Simulation summary

UNbC2 [R-3m]
functional: derived from the RPA on the volume (on r2SCAN's orbitals)
RPA mass density: 11.84 g/cm3

ε-TiH2 [I4/mmm]
functional: derived from the RPA on the volume (on r2SCAN's orbitals)
RPA mass density: 3.86 g/cm3
observed: density 3.9 g/cm³ (tetragonal)

B20 NiSi [P213]
functional: derived from the RPA on the volume (on r2SCAN's orbitals)
RPA mass density: 6.32 g/cm3
observed: NiSi (B31 (MnP type), Pnma): density 5.86 g/cm³

ThCu2Ge2 [I4/mmm]
functional: derived from the RPA on the volume (on r2SCAN's orbitals)
RPA mass density: 9.66 g/cm3

Sr4H7 [Pm]
functional: derived from the RPA on the volume (on r2SCAN's orbitals)
RPA mass density: 3.308 g/cm3

InOOH-type ScO(OH)
functional: derived from the RPA on the volume (on r2SCAN's orbitals)
RPA mass density: 3.40 g/cm3
observed: ScO(OH) (orthorhombic, Cmcm): density 3020 kg/m³

SiNF [Pmn21]
functional: derived from the RPA on the volume (on r2SCAN's orbitals)
RPA mass density: 2.863 g/cm3

TcCuAl2 [P4/mmm]
functional: derived from the RPA on the volume (on r2SCAN's orbitals)
RPA mass density: 6.63 g/cm3